| Crystal | System | Method | Remark | ¹¹⁵In quadrupolar coupling constant C_Q [MHz] |
|---|---|---|---|---|
| amorphous InGaZnO4 | In atom (bonded to 6 O; to 5 O without the defect; 3.95 Å from the defect) at an O vacancy holding two H (charge 0; as two H on metals; the missing O was bonded to 1 Ga and 2 Zn; nearest metals Zn at 1.5 Å, Zn at 2.7 Å, Zn at 2.8 Å, Zn at 3.5 Å and Ga at 3.5 Å) | HSE06 on r2SCAN geometries | such values missed their lab check, which had only other elements; a learned potential made the glass; the structure isn't a minimum in HSE06; includes a lasting rearrangement of the glass | -160 |